Computed values

When In3GaAl2P6 in P3m1 (+1.12% shear strain between [11-20] and [0001]) is calculated with PET-OMat-S+D3(BJ) (machine-learned potential), the strain energy per atom is 0.331 meV/atom and the shear stress component is 0.390 GPa.
When NaLiS2 in P3m1 (-0.75% biaxial strain in the (0001) plane) is calculated with PET-OMat-S (machine-learned potential), the strain energy per atom is 0.594 meV/atom and the average in-plane stress (σ_xx + σ_yy)/2 (tensile > 0) is -0.661 GPa.
When TaP (tantalum phosphide) in I41md (-2.4% uniaxial strain along [100]) is calculated with PET-OMAD-S (machine-learned potential), the strain energy per atom is 6.509 meV/atom and the axial stress under uniaxial loading (tensile positive) is -5.712 GPa.
When TaNb3N4 in Pmm2 (-2% biaxial strain in the (001) plane) is calculated with DFT (PBE) (remark: doubtful), the strain energy per atom is 18.24 meV/atom.
We ran SevenNet-l3i5 (machine-learned potential) on ordered CdS0.8Se0.2 in R3m (+0.8% biaxial strain in the (10-10) plane) and found that its strain energy per atom is 0.761 meV/atom and its average in-plane stress (σ_xx + σ_yy)/2 (tensile > 0) is 0.565 GPa.
We ran DFT (PBEsol) on B1 indium(III) nitride (-1.6% uniaxial strain along [001]) and found that its strain energy per atom is 2.288 meV/atom and its axial stress under uniaxial loading (tensile positive) is -3.809 GPa.
We ran EAM (force field) on CuNiTi in I4mm (+1% uniaxial strain along [110]) (remark: doubtful: it relaxed to a cell whose proportions differ from the given one's by over 8%) and found that its strain energy per atom is 0.437 meV/atom and its axial stress under uniaxial loading (tensile positive) is 1.040 GPa.
When Ag5In4Sn in Cm (-2% biaxial strain in the (010) plane) is calculated with DFT (r2SCAN) (remark: doubtful), the strain energy per atom is 3.473 meV/atom.
We ran SevenNet-0 (machine-learned potential) on GaIn4N6Sc in P3m1 (+0.5% biaxial strain in the (0001) plane) and found that its strain energy per atom is 0.488 meV/atom and its average in-plane stress (σ_xx + σ_yy)/2 (tensile > 0) is 1.025 GPa.
When an atomically thin sheet of BiIn2SbTe6 (+1% uniaxial strain along a shortest lattice vector) is calculated with MACE-MPA-0 (machine-learned potential), the strain energy per atom is 0.458 meV/atom and the uniaxial membrane stress (negative in compression) is 0.446 N/m.
When MoSi4Zr in P2 (+1.6% biaxial strain in the (010) plane, other dimensions held) is calculated with MACE-MPA-0 (machine-learned potential), the strain energy per atom is 9.585 meV/atom and the average in-plane stress (σ_xx + σ_yy)/2 (tensile > 0) is 6.184 GPa.
When Ge2IrPt in Pmc21 (+1.6% biaxial strain in the (001) plane, other dimensions held) is calculated with PET-OMat-S (machine-learned potential), the strain energy per atom is 7.800 meV/atom and the average in-plane stress (σ_xx + σ_yy)/2 (tensile > 0) is 4.511 GPa.
We ran DFT (r2SCAN) on cubic BZO (+0.75% uniaxial strain along [001]) and found that its strain energy per atom is 0.652 meV/atom and its axial stress under uniaxial loading (tensile positive) is 2.070 GPa.
We ran DFT (PBEsol) on α-silicon nitride (-1.2% biaxial strain in the (0001) plane) and found that its strain energy per atom is 4.540 meV/atom and its average in-plane stress (σ_xx + σ_yy)/2 (tensile > 0) is -5.774 GPa.
We ran DFT (PBE) on ordered In0.5Al0.5As0.5Sb0.5 in Pmm2 (+3% biaxial strain in the (100) plane, other dimensions held) (remark: doubtful) and found that its strain energy per atom is 15.76 meV/atom.
We ran PET-OMat-S (machine-learned potential) on Bi4CrMo in C2 (+1% uniaxial strain along [001]) and found that its strain energy per atom is 0.552 meV/atom and its axial stress under uniaxial loading (tensile positive) is 0.703 GPa.